When a Ga atom (bonded to 4 O; 3.98 Å from the defect) at interstitial H (charge -1; as H on metal; nearest metals Ga at 1.6 Å, Ga at 2.2 Å, Ga at 2.5 Å, Ga at 2.6 Å and Ga at 3.2 Å) in non-crystalline Ga2O3 is calculated with HSE06 on r²SCAN geometries (remark: such values missed their lab check; a learned potential made the glass; usually not the lowest form at this charge; includes a lasting rearrangement of the glass), the ⁷¹Ga quadrupolar coupling constant C_Q is 26.9 MHz.

We ran DFT-r2SCAN on a Ga atom (bonded to 4 O; to 5 O without the defect; 2.58 Å from the defect) at interstitial H (charge +1; as a hydroxyl; nearest metals Ga at 2.3 Å, Ga at 2.6 Å, In at 2.7 Å, Ga at 2.9 Å and Ga at 3.1 Å) in reduced-density amorphous InGaZnO4 (ρ = 4.75 g cm⁻³) (remark: such values missed their lab check; a learned potential made the glass; includes a lasting rearrangement of the glass) and found that its ⁷¹Ga quadrupolar coupling constant C_Q is -34.7 MHz and its EFG asymmetry parameter η is 0.68.

When a Ga atom (bonded to 4 O at 1.83 to 1.92 Å) in amorphous phase of In-Ga-Zn-O with 2:1:1 cation stoichiometry (quenched sample no. 7, free of defects) is calculated with r²SCAN with semicore states (remark: such values missed their lab check; a learned potential made the glass), the ⁷¹Ga quadrupolar coupling constant C_Q is 26.0 MHz.

When a Ga atom (bonded to 4 O at 1.83 to 1.86 Å) in amorphous oxide of Ga and Zn in the atomic ratio 1:1 (quenched sample no. 2, free of defects) is calculated with DFT-r2SCAN (remark: such values missed their lab check; a learned potential made the glass; the sign means little, as η is near 1), the ⁷¹Ga quadrupolar coupling constant C_Q is 12.4 MHz and the EFG asymmetry parameter η is 0.99.

When a Ga atom (neighbours O at 1.88, 1.88, 1.90 and 2.28 Å; H at 1.61 Å; nearest metal Ga at 2.97 Å; 1.61 Å from the defect) at an O vacancy holding one H (charge +1; as H on metal; the missing O was bonded to 3 Ga; nearest metals Ga at 1.8 Å, Ga at 2.2 Å, Ga at 2.4 Å, Ga at 3.3 Å and Ga at 3.5 Å) in amorphous oxide of Ga and Zn in the atomic ratio 5:1 is calculated with DFT-r2SCAN (remark: such values missed their lab check; a learned potential made the glass), the ⁷¹Ga quadrupolar coupling constant C_Q is -12.8 MHz and the EFG asymmetry parameter η is 0.51.

When a Ga atom (bonded to 5 O at 1.85 to 2.11 Å) in amorphous In-Ga oxide (In:Ga = 1:1) (defect-free, quenched sample 2) is calculated with r²SCAN with semicore states (remark: such values missed their lab check; a learned potential made the glass), the ⁷¹Ga quadrupolar coupling constant C_Q is 16.2 MHz.

When a Ga atom (bonded to 5 O; to 4 O without the defect; 3.98 Å from the defect) at interstitial H (charge -1; as H on metal; nearest metals Zn at 1.6 Å, In at 2.0 Å, In at 3.3 Å, Ga at 3.4 Å and In at 3.6 Å) in amorphous phase of In-Ga-Zn-O with 2:2:1 cation stoichiometry is calculated with HSE06 on r²SCAN geometries (remark: such values missed their lab check; a learned potential made the glass; usually not the lowest form at this charge; includes a lasting rearrangement of the glass), the ⁷¹Ga quadrupolar coupling constant C_Q is 8.5 MHz.

We ran LAK on r²SCAN geometries on a Ga atom (bonded to 4 O at 1.79 to 1.90 Å) (the lower in coupling of 2 such) in amorphous phase of In-Ga-Zn-O with 3:1:1 cation stoichiometry (quenched sample no. 4, free of defects) (remark: such values missed their lab check; a learned potential made the glass) and found that its ⁷¹Ga quadrupolar coupling constant C_Q is 17.6 MHz.

When a Ga atom (bonded to 4 O at 1.82 to 1.92 Å) (the lower in coupling of 2 such) in amorphous oxide of In and Ga in the atomic ratio 1:2 (quenched sample no. 2, free of defects) is calculated with DFT-r2SCAN (remark: such values missed their lab check; a learned potential made the glass), the ⁷¹Ga quadrupolar coupling constant C_Q is -12.5 MHz and the EFG asymmetry parameter η is 0.89.

When a Ga atom (bonded to 4 O; 3.12 Å from the defect) at an O vacancy holding one H (charge -1; as H on metal; the missing O was bonded to 1 In and 2 Ga; nearest metals Ga at 1.8 Å, Ga at 2.0 Å, Ga at 2.8 Å, In at 3.0 Å and Zn at 3.3 Å) in amorphous phase of In-Ga-Zn-O with 1:3:2 cation stoichiometry is calculated with DFT-r2SCAN (remark: such values missed their lab check; a learned potential made the glass; metals trap two of the electrons, and in HSE06 such forms are almost never as stable as charge +1; includes a lasting rearrangement of the glass), the ⁷¹Ga quadrupolar coupling constant C_Q is 17.1 MHz and the EFG asymmetry parameter η is 0.68.

When a Ga atom (bonded to 4 O at 1.78 to 1.89 Å) in amorphous oxide of In and Ga in the atomic ratio 1:5 (quenched sample no. 2, free of defects) is calculated with HSE06 on r²SCAN geometries (remark: such values missed their lab check; a learned potential made the glass), the ⁷¹Ga quadrupolar coupling constant C_Q is 13.4 MHz.

We ran LAK on r²SCAN geometries on a Ga atom (bonded to 5 O; 4.00 Å from the defect) at an O vacancy (charge 0; the missing O was bonded to 1 Ga and 2 Zn; nearest metals Ga at 1.6 Å, Zn at 1.7 Å, Zn at 1.7 Å, Zn at 3.0 Å and Zn at 3.2 Å) in amorphous phase of In-Ga-Zn-O with 5:1:3 cation stoichiometry (remark: such values missed their lab check; a learned potential made the glass) and found that its ⁷¹Ga quadrupolar coupling constant C_Q is -22.9 MHz.

We ran HSE06 on r²SCAN geometries on a Ga atom (bonded to 4 O; to 5 O without the defect; 3.61 Å from the defect) at interstitial H (charge -1; as H on metal; nearest metals Ga at 1.7 Å, Zn at 1.7 Å, Ga at 2.5 Å, Zn at 2.7 Å and Ga at 3.0 Å) in amorphous phase of In-Ga-Zn-O with 1:2:1 cation stoichiometry (remark: such values missed their lab check; a learned potential made the glass; usually not the lowest form at this charge; includes a lasting rearrangement of the glass) and found that its ⁷¹Ga quadrupolar coupling constant C_Q is -15.9 MHz.

We ran HSE06 on r²SCAN geometries on a Ga atom (bonded to 4 O; 2.39 Å from the defect) at an O vacancy holding one H (charge -1; as H on metal; the missing O was bonded to 3 Ga; nearest metals Ga at 1.8 Å, Ga at 2.4 Å, Ga at 2.5 Å, Ga at 2.6 Å and Zn at 3.0 Å) in amorphous oxide of Ga and Zn in the atomic ratio 2:1 (remark: such values missed their lab check; a learned potential made the glass; metals trap two of the electrons, and in HSE06 such forms are almost never as stable as charge +1; the sign means little, as η is near 1) and found that its ⁷¹Ga quadrupolar coupling constant C_Q is 11.9 MHz.

When a Ga atom (bonded to 5 O; 3.54 Å from the defect) at interstitial H (charge -1; as H on metal; nearest metals Ga at 1.6 Å, In at 2.2 Å, Zn at 2.5 Å, In at 3.4 Å and Ga at 3.5 Å) in amorphous phase of In-Ga-Zn-O with 1:1:4 cation stoichiometry is calculated with HSE06 on r²SCAN geometries (remark: such values missed their lab check; a learned potential made the glass; usually not the lowest form at this charge; includes a lasting rearrangement of the glass), the ⁷¹Ga quadrupolar coupling constant C_Q is 15.8 MHz.